Computed values

Compound & Symmetry & Case & Functional & Result \\
\hline
Cr3Si-type SnMo$_3$ & - & point defect $\mathrm{Ga_{Mo}}$, substituted fraction x = 1/24 & HSE06 hybrid DFT & density of states within about 0.4 eV of the Fermi level 0.450 states/eV per atom \\
orthorhombic molybdenum tin sulfide MoSnS$_4$ & #59 & - & r2SCAN-L & theoretical band gap 0.00 eV \\
monoclinic ordered Mo$_{0.5}$W$_{0.5}$B$_2$ & #8 & - & r2SCAN meta-GGA & volume 9.1 Å³/atom \\
orthorhombic Ti-Ta-Al compound Ti$_3$TaAl$_8$ & #38 & neutral point defect $\mathrm{V_{Ti}}$ (site 1 of 3), periodic cell with 36 atoms & DFT (PBEsol) & density of states within about 0.4 eV of the Fermi level 0.448 states/eV per atom \\